First-principles data

LiGaUBr₆ (P3̄1c) was studied in r2SCAN+U, where its other spins edge below the valence band top equals 0.03 eV and its other spins edge above the conduction band bottom equals 1.09 eV.
SrV₂(P₂O₇)₂ (P1̄) was studied in r2SCAN+U, where its other spins edge below the valence band top equals 1.96 eV and its other spins edge above the conduction band bottom equals 1.25 eV.
C₁₅H₁₇CuN₅O (P2₁) was studied in r2SCAN+rVV10, where its other spins edge below the valence band top equals 0.47 eV and its other spins edge above the conduction band bottom equals 0.38 eV.
Within r2SCAN+U, Li₄Mn₃Ti₃Sn₂O₁₆ (Cm) is found to have an other spins edge below the valence band top of 1.14 eV and an other spins edge above the conduction band bottom of 0.01 eV.